Calculated properties

[transition-state theory on r2SCAN+rVV10] methylated amorphous SiO2 (a model of SiOCH), with 2.8 Si-CH3 and 1.4 OH per nm², carrying the product of Mo(CO)6 → Mo(CO)5* + CO, reaction Mo(CO)5* + H2 → Mo(CO)4(H2)* + CO, 1.45 nm² cell, gas at 10 Pa (remark: not checked against measurements; one patch of a glass that a learned potential made; the ligand could probably leave far faster unaided; the slab may have a lower form): lg(r_net / s⁻¹) per site, competing pathways excluded, T = 150 °C = -9.9, lg(r_net / s⁻¹) per site, competing pathways excluded, T = 250 °C = -6.7, lg(r_net / s⁻¹) per site, competing pathways excluded, T = 350 °C = -4.6, lg(r_net / s⁻¹) per site, competing pathways excluded, T = 450 °C = -3.0
[ωB97M-V//r2SCAN+rVV10] a-HfO2 with a surface OH coverage of 6.7 per nm², reaction Si2H6 → SiH2(SiH3)* + H*, 1.19 nm² cell (remark: r2SCAN+rVV10 missed its lab check on barriers; a lower path may exist; one patch of a glass that a learned potential made; other bonds change too; the saddle may be that of another motion): transition-state energy relative to the adsorbed state = 1.14 eV, TS energy relative to separated reactants = 0.47 eV